Calculated properties

Pt$_{3}$Se$_{4}$Te$_{2}$ in C2/m; r2SCAN+D3(BJ); mean distance from Te to its 3 nearest neighbours 2.655 Å